First-principles data

Calculations on Cl/Au(111) with 20.6 Cl atoms nm⁻² adsorbed on the originally clean surface (lateral cell area of 0.87 nm²) with r²SCAN+rVV10 (remark: a lower structure may exist; a rebuilt layer, which a real surface needn't reach) yield an average Bader charge before modification on lifted surface Au bonded to 4 added Cl of -0.03 e and a mean Bader charge of lifted surface Au bonded to 4 Cl from the added atoms, after modification of 0.84 e.
With r²SCAN+rVV10, we obtain for 15.7 F per nm² adsorbed on Ir(111) bearing a (2×2) quarter-monolayer of O in fcc hollows (lateral cell area of 1.02 nm²) (remark: a rebuilt layer, which a real surface needn't reach) an average Bader charge before modification on lifted surface Ir bonded to 5 added F of 0.09 e and a mean Bader charge of lifted surface Ir bonded to 5 F from the added atoms, after modification of 2.41 e.
Calculations on a rearranged form of bare C54-TiSi2(001), after adsorbing 5.1 I per nm² (1.57 nm² cell) with r²SCAN+rVV10 (remark: a rebuilt layer, which a real surface needn't reach) yield a mean Bader charge before modification of surface Ti bonded to 1 I of the added atoms of 1.25 e, a mean Bader charge of surface Ti bonded to 1 added I, after modification of 1.35 e, an average intact back-bond distance to Si and Ti prior to modification, for surface Ti subsequently coordinated by 1 added I of 2.634 angstrom and a bond distance averaged over the intact back bonds from surface Ti carrying 1 added I to its Si and Ti neighbors, after modification of 2.746 angstrom.
Calculations on the (010) surface of NiSi (indexed in Pnma with b as the shortest axis), initially clean, following adsorption of 10.6 sulfur atoms per nm² (lateral cell area of 1.13 nm²) with r²SCAN+rVV10 (remark: a rebuilt layer, which a real surface needn't reach; the starting surface has a lower form) yield a mean Bader charge before modification of surface Si bonded to 1 S of the added atoms of 0.28 e, a mean Bader charge of surface Si bonded to 1 added S, after modification of 1.08 e, an average intact back-bond distance to Ni and Si prior to modification, for surface Si subsequently coordinated by 1 added S of 2.349 angstrom and a bond distance averaged over the intact back bonds from surface Si carrying 1 added S to its Ni and Si neighbors, after modification of 2.343 angstrom.
With r²SCAN+rVV10, we obtain for initially bare Mo(211), after adsorbing 2.1 Br per nm² (0.97 nm² cell) (remark: its electronic state is in doubt; r2SCAN+rVV10's magnetism here may be an artefact) a mean Bader charge before modification of surface Mo bonded to 1 Br of the added atoms of -0.16 e, a mean Bader charge of surface Mo bonded to 1 added Br, after modification of 0.11 e, an initial mean bond distance to back-bonded Mo neighbours, intact bonds, for surface Mo that takes up 1 added Br of 2.644 angstrom and a d_bb(Mo–Mo), mean over intact back bonds, after modification, surface Mo bonded to 1 added Br of 2.671 angstrom.
With r²SCAN+rVV10, we obtain for Cl/Pd(100) with 6.6 Cl atoms nm⁻² adsorbed on the originally clean surface (lateral cell area of 1.21 nm²) (remark: its electronic state is in doubt; r2SCAN+rVV10's magnetism here may be an artefact) a mean Bader charge before modification of surface Pd bonded to 2 Cl of the added atoms of -0.03 e, a mean Bader charge of surface Pd bonded to 2 added Cl, after modification of 0.20 e, an initial mean bond distance to back-bonded Pd neighbours, intact bonds, for surface Pd that takes up 2 added Cl of 2.745 angstrom and a d_bb(Pd–Pd), mean over intact back bonds, after modification, surface Pd bonded to 2 added Cl of 2.755 angstrom.
Calculations on GaN(0001), with three F for every four top Ga atoms, after adsorbing 7.6 HF per nm² (1.05 nm² cell) with r²SCAN+rVV10 (remark: a rebuilt layer, which a real surface needn't reach; the polar slab has an unscreened field) yield an average Bader charge before modification on lifted surface N bonded to 3 added H of -1.61 e, a mean Bader charge of lifted surface N bonded to 3 H from the added atoms, after modification of -1.24 e, a mean intact N–Ga back-bond length prior to modification for a raised surface N atom that binds 3 added H of 1.969 angstrom and a mean intact N–Ga back-bond length after modification for a raised surface N atom bound to 3 added H of 1.942 angstrom.
With r²SCAN+rVV10, we obtain for a rearranged form of fluorinated α-Al2O3(1-102), with terminal F and bridging F, after adsorbing 3.3 HF per nm² (lateral cell area of 1.22 nm²) (remark: a rebuilt layer, which a real surface needn't reach) a mean Bader charge before modification of surface F bonded to 1 H of the added atoms of -0.89 e, a mean Bader charge of surface F bonded to 1 added H, after modification of -0.81 e, an initial mean bond distance to back-bonded Al neighbors, intact bonds, for surface F that takes up 1 added H of 1.857 angstrom and an average backbond length to Al after the modification for surface F bound to 1 of the added H (intact backbonds only) of 1.798 angstrom.
Calculations on (111)-oriented bixbyite In2O3 with 5.1 oxygen atoms per nm² of its clean surface exchanged for fluorine at 2 F per O (lateral cell area of 1.78 nm²) with r²SCAN+rVV10 (remark: a rebuilt layer, which a real surface needn't reach) yield a mean Bader charge before modification of surface In bonded to 2 F of the added atoms of 1.91 e, a mean Bader charge of surface In bonded to 2 added F, after modification of 2.02 e, an initial mean bond distance to back-bonded O neighbors, intact bonds, for surface In that takes up 2 added F of 2.176 angstrom and an average backbond length to O after the modification for surface In bound to 2 of the added F (intact backbonds only) of 2.175 angstrom.
Calculations on SrTiO3(001) (tetragonal, TiO2-terminated), starting from the bare surface, with 2.5 O per square nanometre exchanged for 2 F apiece (lateral cell area of 1.21 nm²) with r²SCAN+rVV10 yield a mean Bader charge before modification of surface Ti bonded to 1 F of the added atoms of 2.29 e, a mean Bader charge of surface Ti bonded to 1 added F, after modification of 2.28 e, an initial mean bond distance to back-bonded O neighbors, intact bonds, for surface Ti that takes up 1 added F of 1.946 angstrom and an average backbond length to O after the modification for surface Ti bound to 1 of the added F (intact backbonds only) of 1.876 angstrom.
With r²SCAN+rVV10, we obtain for the previously adsorbate-free (001) face of monoclinic-phase WO3 in which 2.8 oxygen atoms per nm² have been exchanged for sulfur (lateral cell area of 1.08 nm²) a mean Bader charge before modification of surface W bonded to 1 S of the added atoms of 3.12 e, a mean Bader charge of surface W bonded to 1 added S, after modification of 2.80 e, an initial mean bond distance to back-bonded O neighbors, intact bonds, for surface W that takes up 1 added S of 2.007 angstrom and an average backbond length to O after the modification for surface W bound to 1 of the added S (intact backbonds only) of 2.010 angstrom.
With r²SCAN+rVV10, we obtain for F/Ag(111) with 10.4 F atoms nm⁻² adsorbed on the originally clean surface (lateral cell area of 0.86 nm²) (remark: a rebuilt layer, which a real surface needn't reach) an average Bader charge before modification on lifted surface Ag bonded to 4 added F of -0.02 e, a mean Bader charge of lifted surface Ag bonded to 4 F from the added atoms, after modification of 0.78 e, a mean interatomic distance r(Ag–Ag) in the intact back bonds before the surface is modified, for a lifted surface Ag that goes on to bind 4 added F of 2.882 angstrom and a mean Ag–Ag back-bond length after modification (intact bonds, lifted surface Ag bound to 4 added F) of 3.144 angstrom.
Calculations on Cl-covered In0.5Ga0.5As(110) at a coverage of 2.7 Cl atoms/nm², starting from the clean surface (lateral cell area of 1.46 nm²) with r²SCAN+rVV10 (remark: a rebuilt layer, which a real surface needn't reach; the alloy is an ordered stand-in) yield a mean Bader charge before modification of surface Ga bonded to 1 Cl of the added atoms of 0.67 e, a mean Bader charge of surface Ga bonded to 1 added Cl, after modification of 0.85 e, an initial mean bond distance to back-bonded As neighbors, intact bonds, for surface Ga that takes up 1 added Cl of 2.428 angstrom and an average backbond length to As after the modification for surface Ga bound to 1 of the added Cl (intact backbonds only) of 2.453 angstrom.
Calculations on initially bare Si(111)-(2×2) adatom–rest-atom surface after adsorption of 2.0 HF per nm² (lateral cell area of 1.53 nm²) with r²SCAN+rVV10 (remark: a rebuilt layer, which a real surface needn't reach) yield a mean Bader charge before modification of surface Si bonded to 1 F of the added atoms of 0.13 e, a mean Bader charge of surface Si bonded to 1 added F, after modification of 0.93 e, an initial mean bond distance to back-bonded Si neighbours, intact bonds, for surface Si that takes up 1 added F of 2.458 angstrom and a d_bb(Si–Si), mean over intact back bonds, after modification, surface Si bonded to 1 added F of 2.463 angstrom.
Calculations on F/Rh(111) with 24.1 F atoms nm⁻² adsorbed on the originally clean surface (lateral cell area of 0.75 nm²) with r²SCAN+rVV10 (remark: a rebuilt layer, which a real surface needn't reach; r2SCAN+rVV10's magnetism here may be an artefact) yield a mean Bader charge before modification of surface Rh bonded to 1 F of the added atoms of -0.03 e, a mean Bader charge of surface Rh bonded to 1 added F, after modification of 0.32 e, an initial mean bond distance to back-bonded Rh neighbours, intact bonds, for surface Rh that takes up 1 added F of 2.669 angstrom and a d_bb(Rh–Rh), mean over intact back bonds, after modification, surface Rh bonded to 1 added F of 2.657 angstrom.
With r²SCAN+rVV10, we obtain for the hydroxylated (111) face of MgO carrying 13.1 bridge-bonded OH groups per square nanometer, onto which 2.2 HCl per square nanometer have been adsorbed (lateral cell area of 0.92 nm²) a mean Bader charge before modification of surface O bonded to 1 H of the added atoms of -1.43 e, a mean Bader charge of surface O bonded to 1 added H, after modification of -1.37 e, an initial mean bond distance to back-bonded Mg neighbors, intact bonds, for surface O that takes up 1 added H of 2.015 angstrom and an average backbond length to Mg after the modification for surface O bound to 1 of the added H (intact backbonds only) of 2.253 angstrom.
With r²SCAN+rVV10, we obtain for Ge(111), with one Cl on each top Ge atom, after adsorbing 21.7 O per nm² (1.25 nm² cell) (remark: a rebuilt layer, which a real surface needn't reach) an average Bader charge before modification on lifted surface Ge bonded to 2 added O of 0.52 e and a mean Bader charge of lifted surface Ge bonded to 2 O from the added atoms, after modification of 2.26 e.
With r²SCAN+rVV10, we obtain for I/Ru(0001) with 11.9 I atoms nm⁻² adsorbed on the originally clean surface (lateral cell area of 0.76 nm²) (remark: a rebuilt layer, which a real surface needn't reach) a mean Bader charge before modification of surface Ru bonded to 1 I of the added atoms of -0.06 e, a mean Bader charge of surface Ru bonded to 1 added I, after modification of 0.06 e, an initial mean bond distance to back-bonded Ru neighbours, intact bonds, for surface Ru that takes up 1 added I of 2.655 angstrom and a d_bb(Ru–Ru), mean over intact back bonds, after modification, surface Ru bonded to 1 added I of 2.646 angstrom.
With r²SCAN+rVV10, we obtain for initially bare diamond(100), with symmetric dimers (2×1), after adsorbing 1.0 HF per nm² (lateral cell area of 1.01 nm²) (remark: r2SCAN+rVV10's magnetism here may be an artefact) a mean Bader charge before modification of surface C bonded to 1 F of the added atoms of -0.04 e, a mean Bader charge of surface C bonded to 1 added F, after modification of 0.61 e, an initial mean bond distance to back-bonded C neighbours, intact bonds, for surface C that takes up 1 added F of 1.470 angstrom and a d_bb(C–C), mean over intact back bonds, after modification, surface C bonded to 1 added F of 1.554 angstrom.
Calculations on initially bare hexagonal La2O3(0001) after adsorption of 1.7 HBr per nm² (lateral cell area of 1.20 nm²) with r²SCAN+rVV10 yield a mean Bader charge before modification of surface O bonded to 1 H of the added atoms of -1.38 e, a mean Bader charge of surface O bonded to 1 added H, after modification of -1.34 e, an initial mean bond distance to back-bonded La neighbors, intact bonds, for surface O that takes up 1 added H of 2.348 angstrom and an average backbond length to La after the modification for surface O bound to 1 of the added H (intact backbonds only) of 2.580 angstrom.
With r²SCAN+rVV10, we obtain for VN(100), initially unterminated, after 6.0 N/nm² were exchanged for 3 Cl each (lateral cell area of 0.67 nm²) (remark: a rebuilt layer, which a real surface needn't reach; its electronic state is in doubt) an average Bader charge before modification on lifted surface V bonded to 4 added Cl of 1.70 e, a mean Bader charge of lifted surface V bonded to 4 Cl from the added atoms, after modification of 1.59 e, a mean intact V–N back-bond length prior to modification for a raised surface V atom that binds 4 added Cl of 2.056 angstrom and a mean intact V–N back-bond length after modification for a raised surface V atom bound to 4 added Cl of 2.047 angstrom.
Calculations on initially clean, unterminated 4H-SiC(11-20) after adsorbing 11.2 nm⁻² of H (lateral cell area of 1.07 nm²) with r²SCAN+rVV10 yield a mean Bader charge before modification of surface C bonded to 1 H of the added atoms of -2.77 e, a mean Bader charge of surface C bonded to 1 added H, after modification of -2.20 e, an initial mean bond distance to back-bonded Si neighbors, intact bonds, for surface C that takes up 1 added H of 1.795 angstrom and an average backbond length to Si after the modification for surface C bound to 1 of the added H (intact backbonds only) of 1.872 angstrom.
With r²SCAN+rVV10, we obtain for O-covered InP(110) at a coverage of 12.2 O atoms/nm², starting from the clean surface (lateral cell area of 1.47 nm²) (remark: a rebuilt layer, which a real surface needn't reach) a mean Bader charge before modification of surface In bonded to 1 O of the added atoms of 0.92 e, a mean Bader charge of surface In bonded to 1 added O, after modification of 1.18 e, an initial mean bond distance to back-bonded P neighbors, intact bonds, for surface In that takes up 1 added O of 2.556 angstrom and an average backbond length to P after the modification for surface In bound to 1 of the added O (intact backbonds only) of 2.540 angstrom.
Calculations on α-cristobalite SiO2(101), reconstructed and bearing NH2, with 2.5 HF nm⁻² adsorbed (lateral cell area of 1.63 nm²) with r²SCAN+rVV10 (remark: the surface is metastable, as it has a lower form) yield a mean Bader charge before modification of surface N bonded to 1 H of the added atoms of -1.61 e and a mean Bader charge of surface N bonded to 1 added H, after modification of -1.11 e.